{"formula": "GaAs/Al0.75Ga0.25As heterojunction, coherently strained to (001)-oriented GaAs", "xc": "HSE06 + spin-orbit coupling", "barrier height for electrons going from GaAs to Al0.75Ga0.25As [eV]": 0.223, "barrier height for holes going from GaAs to Al0.75Ga0.25As [eV]": 0.434, "calculated band gap Eg of GaAs [eV]": 1.304, "calculated band gap Eg of Al0.75Ga0.25As [eV]": 1.961}